{"formula": "tetragonal SnO2(100)/tetragonal Na2HgO2(001) heterostructure", "xc": "r2SCAN+rVV10 with HSE06 band edges", "valence band step from Na2HgO2 to SnO2 [eV]": -2.59, "conduction band step from Na2HgO2 to SnO2 [eV]": -2.52}
{"formula": "ML Bi2Se3/Sc(0001)", "xc": "r2SCAN+rVV10", "remark": "the sheet didn't stay whole", "unrelaxed work of adhesion [J/m2]": 5.77, "vertical separation dz at the interface [Å]": 1.79, "WF of the contact [eV]": 3.75, "ΔE_vac on adding the sheet [eV]": 1.35}
{"formula": "CaI2 on WTeS", "xc": "r2SCAN+rVV10", "E_bind [meV Å⁻²]": 11.5, "interfacial distance [Å]": 3.59, "interface dipole energy [eV]": -0.0886}
{"formula": "hexagonal K3P(0001)/orthorhombic GdScO3(110) heterostructure", "xc": "r2SCAN+rVV10 with HSE06 band edges", "remark": "4f levels left out", "valence band step from GdScO3 to K3P [eV]": 3.82, "conduction band step from GdScO3 to K3P [eV]": -1.59}
{"formula": "Al0.5625Ga0.4375N–GaN heterointerface on In0.125Ga0.875N(0001)", "xc": "HSE06 + spin-orbit coupling", "remark": "this method failed a lab check: barrier for holes", "valence band step from GaN to Al0.5625Ga0.4375N [eV]": -0.275}
{"formula": "orthorhombic NiSi(001) covered by orthorhombic HfSi2(010), fit 2", "xc": "r2SCAN+rVV10", "work of separation per unit area [J/m2]": 3.34, "shortest distance across the interface [Å]": 2.24, "interfacial contact potential [eV]": -1.13}
{"formula": "In0.3125Al0.6875As–Al0.5Ga0.5As0.625Sb0.375 heterointerface on In0.375Al0.625As(001)", "xc": "HSE06 + spin-orbit coupling", "conduction band step from In0.3125Al0.6875As to Al0.5Ga0.5As0.625Sb0.375 [eV]": 0.111, "valence band step from Al0.5Ga0.5As0.625Sb0.375 to In0.3125Al0.6875As [eV]": -0.460, "theoretical band gap of In0.3125Al0.6875As [eV]": 1.83, "theoretical band gap of Al0.5Ga0.5As0.625Sb0.375 [eV]": 1.49}
{"formula": "hexagonal ZnO(10-10) covered by rhombohedral Sr3P2O8(0001)", "xc": "r2SCAN+rVV10", "work of separation per unit area [J/m2]": 0.973, "shortest distance across the interface [Å]": 2.06, "interface dipole potential [eV]": -2.06}
{"formula": "SnS2 on Bi2Te3", "xc": "HSE06 with r2SCAN's spin-orbit shift", "theoretical band gap of SnS2 [eV]": 2.46}
{"formula": "orthorhombic CoB(210) covered by hexagonal Zr5Ge3(10-10)", "xc": "r2SCAN+rVV10", "work of separation per unit area [J/m2]": 4.15, "shortest distance across the interface [Å]": 2.30, "interfacial contact potential [eV]": -1.88}
{"formula": "R-3 CaPtF6(01-12) on C2/m MnPS3(001)", "xc": "r2SCAN+rVV10 with HSE06 band edges", "valence band step from MnPS3 to CaPtF6 [eV]": -2.63, "conduction band step from MnPS3 to CaPtF6 [eV]": -0.971}
{"formula": "palmierite-type Ba3V2O8(0001) covered by hexagonal NbN(10-11), fit 3", "xc": "r2SCAN+rVV10", "remark": "this method failed a lab check: work of separation", "work of separation per unit area [J/m2]": 1.28}